Computed values

[MACE-MPA-0 (machine-learned potential)] Ga3AlNAs3 (Pmm2): E_f = -0.3 eV/atom